HSE06 predicts that tetragonal ScZrRu2 [P4/mmm] has an elastic constant C13 of 89.80 GPa, an elastic constant C33 of 338.1 GPa, an elastic constant C44 of 71.04 GPa, a Poisson's ratio (Hill average) of 0.279, a longitudinal speed of sound in a polycrystal of 5.975 km/s and a transverse speed of sound in a polycrystal of 3.306 km/s. PBEsol predicts that rhombohedral ScAsS3 [R3c] has an elastic constant C13 of 12.25 GPa, an elastic constant C33 of 34.64 GPa, an elastic constant C44 of 19.92 GPa, a Poisson's ratio (Hill average) of 0.220, a longitudinal speed of sound in a polycrystal of 3.811 km/s and a transverse speed of sound in a polycrystal of 2.282 km/s. PBEsol predicts that tetragonal KAlSiO4 [I-4] has an elastic constant C13 of 37.96 GPa, an elastic constant C33 of 87.29 GPa, an elastic constant C44 of 4.02 GPa and a Poisson's ratio (Hill average) of 0.367. PBEsol gives Sc2In2AlN5 [R3m] an elastic constant C13 of 101.4 GPa, an elastic constant C33 of 402.6 GPa, an elastic constant C44 of 99.90 GPa, a Poisson's ratio (Hill average) of 0.260, a longitudinal speed of sound in a polycrystal of 7.640 km/s and a transverse speed of sound in a polycrystal of 4.351 km/s. HSE06 gives Ag3WO3F3 [R3] an elastic constant C13 of 30.83 GPa, an elastic constant C33 of 49.27 GPa, an elastic constant C44 of 6.51 GPa, a Poisson's ratio (Hill average) of 0.414, a longitudinal speed of sound in a polycrystal of 2.840 km/s and a transverse speed of sound in a polycrystal of 1.090 km/s. PBEsol predicts that hexagonal NaAcSbH [P-6m2] has an elastic constant C13 of 20.45 GPa, an elastic constant C33 of 90.36 GPa, an elastic constant C44 of 32.94 GPa, a Poisson's ratio (Hill average) of 0.260, a longitudinal speed of sound in a polycrystal of 3.648 km/s and a transverse speed of sound in a polycrystal of 2.079 km/s. PBEsol gives NbRuGe [P-6m2] an elastic constant C13 of 100.2 GPa, an elastic constant C33 of 392.4 GPa, an elastic constant C44 of 69.86 GPa, a Poisson's ratio (Hill average) of 0.320, a longitudinal speed of sound in a polycrystal of 6.003 km/s and a transverse speed of sound in a polycrystal of 3.091 km/s. PBEsol gives CsRbCa2As2 [P4mm] an elastic constant C13 of 15.21 GPa, an elastic constant C33 of 35.57 GPa, an elastic constant C44 of 6.21 GPa, a Poisson's ratio (Hill average) of 0.288, a longitudinal speed of sound in a polycrystal of 3.238 km/s and a transverse speed of sound in a polycrystal of 1.767 km/s. PBEsol gives rhombohedral Ti2Sn3C5 [R3m] an elastic constant C13 of 98.46 GPa, an elastic constant C33 of 197.1 GPa, an elastic constant C44 of 63.11 GPa, a Poisson's ratio (Hill average) of 0.306, a longitudinal speed of sound in a polycrystal of 6.325 km/s and a transverse speed of sound in a polycrystal of 3.342 km/s. PBEsol predicts that tetragonal MnFeAl [P4/nmm] has an elastic constant C13 of 147.8 GPa, an elastic constant C33 of 254.9 GPa, an elastic constant C44 of 158.1 GPa, a largest spin moment on one atom of 1.746 μB, a Poisson's ratio (Hill average) of 0.241 and a longitudinal speed of sound in a polycrystal of 7.010 km/s. PBEsol predicts that Mg3Hg2ZnS6 [P3m1] has an elastic constant C13 of 43.08 GPa, an elastic constant C33 of 100.3 GPa, an elastic constant C44 of 15.72 GPa, a Poisson's ratio (Hill average) of 0.364, a longitudinal speed of sound in a polycrystal of 4.381 km/s and a transverse speed of sound in a polycrystal of 2.028 km/s. PBEsol gives Mn3Pb [P63/mmc] an elastic constant C13 of 97.18 GPa, an elastic constant C33 of 270.5 GPa, an elastic constant C44 of 60.93 GPa, a largest spin moment on one atom of 1.605 μB, a Poisson's ratio (Hill average) of 0.309 and a longitudinal speed of sound in a polycrystal of 4.376 km/s. HSE12s gives tetragonal Ba3In2O5Se [P4/mmm] an elastic constant C13 of 46.93 GPa, an elastic constant C33 of 97.48 GPa, an elastic constant C44 of 31.46 GPa, a Poisson's ratio (Hill average) of 0.299, a longitudinal speed of sound in a polycrystal of 4.583 km/s and a transverse speed of sound in a polycrystal of 2.452 km/s. PBEsol gives trigonal MgSnTe2 [P3m1] an elastic constant C13 of 27.36 GPa, an elastic constant C33 of 53.70 GPa, an elastic constant C44 of 8.72 GPa, a Poisson's ratio (Hill average) of 0.358, a longitudinal speed of sound in a polycrystal of 3.227 km/s and a transverse speed of sound in a polycrystal of 1.518 km/s. PBEsol gives tetragonal RbTl2NbSe4 [I-42m] an elastic constant C13 of 7.68 GPa, an elastic constant C33 of 30.74 GPa, an elastic constant C44 of 2.49 GPa and a Poisson's ratio (Hill average) of 0.380. PBEsol predicts that rhombohedral Sr2CuAl [R3m] has an elastic constant C13 of 13.17 GPa, an elastic constant C33 of 22.37 GPa, an elastic constant C44 of 5.47 GPa, a Poisson's ratio (Hill average) of 0.346, a longitudinal speed of sound in a polycrystal of 2.988 km/s and a transverse speed of sound in a polycrystal of 1.448 km/s.